DFT results

According to HSE06 hybrid DFT, an O vacancy with Mg in place of Hf beside it near the interface of amorphous HfO2 on amorphous In2O3 (distance from interface 1 into the amorphous In2O3: 0.6 Å) (remark: one site in one model; one charge is only metastable; the glass itself may hold the carrier; this method missed its lab check) has a Fermi level above the amorphous In2O3 VBM at which charge states -1 and -2 have equal formation energy of 2.19 eV.